crystal, space group, case, method, remark, result
clean W(110), -, "C atom (bonded to 2 H and 2 C; C-C 1.52 Å) of intact adsorbed BuSH, coverage 0.88 per nm²", r²SCAN on r²SCAN+rVV10 geometries, "at best metastable, as a reacted form is lower", ground-state q_Bader(C) 0.07 e
added carbon atom in amorphous W2C, -, "in one cell, at the most stable site, with nearby atoms W 2.05, W 2.06, W 2.08, W 2.08, W 2.10 Å away", DFT-r2SCAN, a learned potential made the glass, partial charge on carbon from Bader analysis -1.54 e; estimated carbon partial volume v_C 7.7 Å^3; max. host atom displacement (W moves most) 0.29 angstrom
TiB2 (titanium diboride), P6/mmm, "migration of the C interstitial, at the highest saddle for diffusion in three dimensions, C next to 2 B, host B displaced off the lattice sites", DFT-r2SCAN, -, q_Bader(C) -2.21 e; V_Bader(C) 10.1 Å^3
"bare Si0.5Ge0.5(100), with buckled dimers (p(2×2))", -, "C atom (in C8H13Pt; bonded to 3 C) of reacted Pt(MeCp)Me3 (split into C8H13Pt (on Ge and Si) and CH3 (on Si)), coverage 0.82 per nm²", r²SCAN on r²SCAN+rVV10 geometries, "one random arrangement of the alloy; other products may be lower; less sure, as electrons probably drifted into a level that the hole pulls down", "final-state partial charge on C from Bader analysis, including the charge of the core hole -1.18 e; Bader electrons gained by the adsorbate upon core-hole creation (overestimates the charge transfer) 0.43"
"Si(100)-(2×1), with one Cl on each dimer atom", -, "C atom (in C2H2; bonded to H and C, and to Cl of the surface) of reacted C2H2 (turned into C2H2Cl (with Cl from the slab, on Si)), coverage 0.85 per nm²", r²SCAN on r²SCAN+rVV10 geometries, "other products may be lower; less sure, as electrons probably drifted into a level that the hole pulls down", "final-state partial charge on C from Bader analysis, including the charge of the core hole -0.96 e; Bader electrons gained by the adsorbate upon core-hole creation (overestimates the charge transfer) 0.83"
clean (001) face of TiSi2 in the C54 structure, -, "C atom (in C6O5W; bonded to O and W; C-O 1.15 Å, C-W 2.00 Å; one of 2 alike) of reacted W(CO)6 (split into C6O5W (on Si and Ti) and O (on Si and Ti)), coverage 0.64 per nm²", r²SCAN on r²SCAN+rVV10 geometries, "the thin slab distorts; the surface is metastable, as it has a lower form; other products may be lower", ground-state q_Bader(C) 0.83 e; highest minus lowest initial-state C 1s core-level shift (CLS) among like atoms 0.14 eV
clean Co(0001), -, "C atom (bonded to H, 2 C and Co; one of 2 alike) of intact adsorbed CoCp2, coverage 1.19 per nm²", r²SCAN on r²SCAN+rVV10 geometries, "partly dissociated, with a bond stretched by over 18%; at best metastable, as a reacted form is lower", "ground-state q_Bader(C) -0.21 e; final-state partial charge on C from Bader analysis, including the charge of the core hole -1.28 e; Bader electrons gained by the adsorbate upon core-hole creation (overestimates the charge transfer) 0.82"
α-cristobalite SiO2(101) with 4.9 single silanols per nm², -, "C atom (in C4H10GaO3; bonded to 2 H, C and Ga; one of 2 alike) of the adsorbed product of the step O-GaEt2* + O3 → O-GaEt(CH2CH2-OOOH)* (earlier: GaEt3 binds at O-H and loses Et as C2H6), coverage 0.61 per nm²", r²SCAN on r²SCAN+rVV10 geometries, the product may have lower forms, "ground-state q_Bader(C) -0.35 e; final-state partial charge on C from Bader analysis, including the charge of the core hole -1.17 e; Bader electrons gained by the adsorbate upon core-hole creation (overestimates the charge transfer) 0.10; highest minus lowest initial-state C 1s core-level shift (CLS) among like atoms 0.21 eV"
"O/TiN(111) (1 ML in bulk-continuation N sites, 1/3 of the O present as OH)", -, "C atom (in C12H35HfN4; bonded to 3 H and N; one of 4 alike) of reacted Hf(NEtMe)4 (turned into C12H35HfN4 (with H3 from the slab, on O)), coverage 0.62 per nm²", r²SCAN on r²SCAN+rVV10 geometries, an idealized termination; other products may be lower; the hole is probably overscreened in this small cell, "final-state partial charge on C from Bader analysis, including the charge of the core hole -0.85 e; Bader electrons gained by the adsorbate upon core-hole creation (overestimates the charge transfer) 0.57"
clean Ir(111), -, "C atom (bonded to H, O and 2 C; one of 4 alike) of intact adsorbed Ti(OiPr)4, coverage 0.63 per nm²", r²SCAN on r²SCAN+rVV10 geometries, -, "ground-state q_Bader(C) 0.46 e; final-state partial charge on C from Bader analysis, including the charge of the core hole -0.57 e; Bader electrons gained by the adsorbate upon core-hole creation (overestimates the charge transfer) 0.53; highest minus lowest initial-state C 1s core-level shift (CLS) among like atoms 0.32 eV"
clean monoclinic HfO2(001) slab, -, "C atom (in C5HF6O2; bonded to 3 F and C; C-F 1.32 to 1.41 Å, C-C 1.56 Å) of reacted hexafluoroacetylacetone (enol) (split into C5HF6O2 (on Hf and O) and H (on O)), coverage 0.95 per nm²", r²SCAN on r²SCAN+rVV10 geometries, "the surface is metastable, as it has a lower form; other products may be lower; less sure, as electrons probably drifted into a level that the hole pulls down", "final-state partial charge on C from Bader analysis, including the charge of the core hole 0.92 e; Bader electrons gained by the adsorbate upon core-hole creation (overestimates the charge transfer) 0.23"
bare Cu2O(111), -, "C atom (in CH3; bonded to 3 H, and to O of the surface) of reacted AlMe2(OiPr) (split into C4H10AlO (on Cu and O) and CH3 (on O)), coverage 0.81 per nm²", r²SCAN on r²SCAN+rVV10 geometries, "another termination may be more stable; the surface is metastable, as it has a lower form; includes a rearrangement of the slab; other products may be lower; less sure, as electrons probably drifted into a level that the hole pulls down", "final-state partial charge on C from Bader analysis, including the charge of the core hole -0.60 e; Bader electrons gained by the adsorbate upon core-hole creation (overestimates the charge transfer) 0.61"
Ru(0001) slab with H adatoms in threefold fcc sites at full monolayer coverage, -, "C atom (in C8H21HfO4; bonded to 2 H, O and C; C-O 1.45 Å, C-C 1.51 Å) of reacted Hf(OEt)4 (turned into C8H21HfO4 (with H from the slab, on Ru)), coverage 0.63 per nm²", r²SCAN on r²SCAN+rVV10 geometries, other products may be lower, "ground-state q_Bader(C) 0.44 e; final-state partial charge on C from Bader analysis, including the charge of the core hole -0.62 e; Bader electrons gained by the adsorbate upon core-hole creation (overestimates the charge transfer) 0.32"
hydroxylated (0001) surface of α-Al2O3 with a bridging OH density of 15.3 nm⁻², -, "C atom (bonded to H, 2 C and Mg; one of 3 alike) of intact adsorbed MgCp2, coverage 0.73 per nm²", r²SCAN on r²SCAN+rVV10 geometries, "partly dissociated, with a bond stretched by over 18%", "ground-state q_Bader(C) -0.21 e; final-state partial charge on C from Bader analysis, including the charge of the core hole -1.30 e; Bader electrons gained by the adsorbate upon core-hole creation (overestimates the charge transfer) 0.08; highest minus lowest initial-state C 1s core-level shift (CLS) among like atoms 0.08 eV"
clean Mo(110), -, "C atom (in CH3Al; bonded to 3 H and Al) of reacted AlMeCl2 (split into CH3Al (on Mo) and 2 × Cl (on Mo)), coverage 0.89 per nm²", r²SCAN on r²SCAN+rVV10 geometries, other products may be lower, ground-state q_Bader(C) -0.74 e
clean Pt(111), -, "C atom (in C12H9Co2O6; bonded to 4 C) of reacted dicobalt hexacarbonyl tert-butylacetylene (split into C12H9Co2O6 (on Pt) and H (on Pt)), coverage 0.94 per nm²", r²SCAN on r²SCAN+rVV10 geometries, other products may be lower, "ground-state q_Bader(C) 0.10 e; final-state partial charge on C from Bader analysis, including the charge of the core hole -0.97 e; Bader electrons gained by the adsorbate upon core-hole creation (overestimates the charge transfer) 0.79"
fluorinated ZnO(10-10) (wurtzite) with F at 11.9 per nm², -, "C atom (bonded to 3 H and N; one of 4 alike) of intact adsorbed SiMe2(NMe2)2, coverage 0.75 per nm²", r²SCAN on r²SCAN+rVV10 geometries, "the surface is metastable, as it has a lower form; a bond of the surface opens", "ground-state q_Bader(C) 0.32 e; final-state partial charge on C from Bader analysis, including the charge of the core hole -0.76 e; Bader electrons gained by the adsorbate upon core-hole creation (overestimates the charge transfer) 0.09; highest minus lowest initial-state C 1s core-level shift (CLS) among like atoms 0.27 eV"
clean (110)-oriented GaAs surface, -, "C atom (bonded to 3 H and C; one of 2 alike) of intact adsorbed iPrOH, coverage 0.74 per nm²", r²SCAN on r²SCAN+rVV10 geometries, -, "ground-state q_Bader(C) 0.03 e; final-state partial charge on C from Bader analysis, including the charge of the core hole -1.15 e; Bader electrons gained by the adsorbate upon core-hole creation (overestimates the charge transfer) 0.11; highest minus lowest initial-state C 1s core-level shift (CLS) among like atoms 0.09 eV"
(0001) surface of β-Si3N4 with NH2 and NH coverages of 6.0 and 6.0 nm⁻², -, "C atom (in a molecule with no bond to the surface; bonded to 2 C and 2 Co) of intact adsorbed dicobalt hexacarbonyl tert-butylacetylene, coverage 0.67 per nm²", r²SCAN on r²SCAN+rVV10 geometries, -, ground-state q_Bader(C) -0.34 e
clean Ta(110), -, "C atom (in C2H5Zn; bonded to 3 H and C) of reacted ZnEt2 (split into C2H5Zn (on Ta) and C2H5 (on Ta)), coverage 0.81 per nm²", r²SCAN on r²SCAN+rVV10 geometries, other products may be lower, ground-state q_Bader(C) -0.03 e
p(2×2) asymmetric-dimer reconstruction of clean Ge(100), -, "C atom (bonded to 3 H and C) of intact adsorbed Pt(MeCp)Me3, coverage 0.78 per nm²", r²SCAN on r²SCAN+rVV10 geometries, "partly dissociated, with a bond stretched by over 18%; at best metastable, as a reacted form is lower", "ground-state q_Bader(C) 0.01 e; final-state partial charge on C from Bader analysis, including the charge of the core hole -1.15 e; Bader electrons gained by the adsorbate upon core-hole creation (overestimates the charge transfer) 0.21"
bare monoclinic ZrO2(-111), -, "C atom (bonded to O and Co; one of 5 alike) of intact adsorbed dicobalt hexacarbonyl tert-butylacetylene, coverage 0.75 per nm²", r²SCAN on r²SCAN+rVV10 geometries, "at best metastable, as a reacted form is lower; less sure, as electrons probably drifted into a level that the hole pulls down", "final-state partial charge on C from Bader analysis, including the charge of the core hole 0.45 e; Bader electrons gained by the adsorbate upon core-hole creation (overestimates the charge transfer) 0.15"
bare Cu(111), -, "C atom (bonded to 3 H and N; one of 3 alike) of intact adsorbed AlH3(NMe3), coverage 1.14 per nm²", r²SCAN on r²SCAN+rVV10 geometries, "at best metastable, as a reacted form is lower; the hole is probably overscreened in this small cell; a charge-transfer final state, so the main line may lie higher", "final-state partial charge on C from Bader analysis, including the charge of the core hole -0.82 e; Bader electrons gained by the adsorbate upon core-hole creation (overestimates the charge transfer) 0.68"
4H-silicon carbide, -, "F_C–Be_Si pair, 4H polytype, charge +1, on the C site with 4 Si at 1.89 Å and the Si site with 4 C at 1.89 to 1.90 Å, atom: C with 1 Be at 1.80 Å and 3 Si at 1.84 to 1.85 Å, 1.8 Å from the defect", DFT-r2SCAN, -, C Bader charge q (ground state) -2.78 e; defect-induced change in the Bader charge on carbon -0.05 e
h-BN, P63/mmc, "C on N's site next to Mg on B's site, at the measured lattice, charge 0, atom: C with 2 B at 1.47 Å and 1 Mg at 2.11 Å, part of the defect", DFT-r2SCAN, -, C Bader charge q (ground state) -1.66 e
bare Pnma-NiSi(010) (shortest cell edge along b), -, "C atom (bonded to H and 2 C, and to Si of the surface; one of 2 alike) of intact adsorbed CoCp(CO)2, coverage 0.89 per nm²", r²SCAN on r²SCAN+rVV10 geometries, "the thin slab distorts; the surface is metastable, as it has a lower form; partly dissociated, with a bond stretched by over 18%", "ground-state q_Bader(C) -0.58 e; final-state partial charge on C from Bader analysis, including the charge of the core hole -1.24 e; Bader electrons gained by the adsorbate upon core-hole creation (overestimates the charge transfer) 0.75; highest minus lowest initial-state C 1s core-level shift (CLS) among like atoms 0.21 eV"
fluorinated (111) face of bixbyite-structured Y2O3 carrying 3.1 bridging fluorine atoms per square nanometer, -, "C atom (in C2H3O2; bonded to 3 H and C) of reacted acetic acid (split into C2H3O2 (on Y) and H (on O)), coverage 0.52 per nm²", r²SCAN on r²SCAN+rVV10 geometries, other products may be lower, "ground-state q_Bader(C) -0.02 e; final-state partial charge on C from Bader analysis, including the charge of the core hole -1.10 e; Bader electrons gained by the adsorbate upon core-hole creation (overestimates the charge transfer) 0.10"
clean Pd(111), -, "C atom (in C2H5; bonded to 3 H and C; one of 2 alike) of reacted AlEt3 (split into C2H5Al (on Pd) and 2 × C2H5 (on Pd)), coverage 0.95 per nm²", r²SCAN on r²SCAN+rVV10 geometries, other products may be lower, "ground-state q_Bader(C) -0.02 e; final-state partial charge on C from Bader analysis, including the charge of the core hole -1.13 e; Bader electrons gained by the adsorbate upon core-hole creation (overestimates the charge transfer) 0.58"
HfZrO4 (HZO), Pc, "Sc_Hf–C_O pair, polar orthorhombic phase, Hf and Zr in alternate (001) planes, charge +1, on the O site with 2 Hf at 2.04 to 2.13 Å and 1 Zr at 2.17 Å, atom: C with 2 O at 1.44 to 1.56 Å, 1 Zr at 2.17 Å, 1 Sc at 2.24 Å and 1 Hf at 2.37 Å, part of the defect", DFT-r2SCAN, the ground state's spin is unsure, C Bader charge q (ground state) -0.04 e
clean (10-10)-oriented AlN surface, -, "C atom (in C6H16NSi; bonded to 3 H and C; C-C 1.54 Å; one of 3 alike) of reacted SiH3(NiPr2) (split into C6H16NSi (on Al and N) and H (on Al)), coverage 1.08 per nm²", r²SCAN on r²SCAN+rVV10 geometries, other products may be lower, "ground-state q_Bader(C) -0.12 e; final-state partial charge on C from Bader analysis, including the charge of the core hole -1.17 e; Bader electrons gained by the adsorbate upon core-hole creation (overestimates the charge transfer) 0.18; highest minus lowest initial-state C 1s core-level shift (CLS) among like atoms 0.27 eV"
clean (110)-oriented InP surface, -, "C atom (in C2H6In; bonded to 3 H and In; C-In 2.17 Å) of reacted InMe3 (split into C2H6In (on In and P) and CH3 (on P)), coverage 0.68 per nm²", r²SCAN on r²SCAN+rVV10 geometries, other products may be lower, "ground-state q_Bader(C) -0.36 e; final-state partial charge on C from Bader analysis, including the charge of the core hole -1.17 e; Bader electrons gained by the adsorbate upon core-hole creation (overestimates the charge transfer) 0.39"
a-InGaZnO4 functionalized with OH at 6.9 groups/nm², -, "C atom (in C2H7O3Sn; bonded to 3 H and O; one of 2 alike) of the adsorbed product of the step O-Sn(OMe)3* + H2O → O-Sn(OH)(OMe)2* + MeOH (earlier: Sn(OMe)4 monomer binds at O-H and loses OMe as MeOH), coverage 0.86 per nm²", r²SCAN on r²SCAN+rVV10 geometries, "one small patch, and a learned potential made the glass; the surface is metastable, as it has a lower form; the product may have lower forms", "ground-state q_Bader(C) 0.53 e; final-state partial charge on C from Bader analysis, including the charge of the core hole -0.58 e; Bader electrons gained by the adsorbate upon core-hole creation (overestimates the charge transfer) 0.16"